DFT results

Task: estimate the golden rule on k·p from HSE with spin-orbit coupling, exact exchange interpolated by composition result for the system with formula Ga<sub>4</sub>As<sub>3</sub>Sb.
Answer: radiative coefficient B 0.652 10⁻¹⁰ cm³/s

Q: What does VASP (HSE06, coarse mesh) give for AlIn<sub>3</sub>Sb<sub>4</sub> (ε = −2%)?
A: The radiative coefficient B is 1.85 10⁻¹⁰ cm³/s, the log10 of the direct electron-electron-hole Auger recombination coefficient is -27.86 cm⁶/s and the lower of the Γ–X and Γ–L valley separations is 0.256 eV.

Q: What does VASP (HSE06, coarse mesh) give for GaSb (ε = +1.8%)?
A: The radiative coefficient B is 2.04 10⁻¹⁰ cm³/s, the log10 of the direct Auger recombination coefficient for holes is -27.69 cm⁶/s and the lower of the Γ–X and Γ–L valley separations is 0.285 eV.

Task: estimate the golden rule on k·p from HSE with spin-orbit coupling, exact exchange interpolated by composition result for Ga<sub>3</sub>InAs<sub>4</sub> (ε = −1.2%).
Answer: radiative coefficient B 1.27 10⁻¹⁰ cm³/s